First-principles data

GGA-PBEsol run on Fe4Co5Pt in Cmmm, no. 65, -1% [001] uniaxial strain finished: unit-cell parameter a = 2.824 Å, unit-cell edge length b = 4.108 Å, lattice constant c = 19.73 Å, calculated density = 10.35 g/cm^3, mean NN distance = 2.388 Å, minimum first-shell distance around Fe = 2.361 Å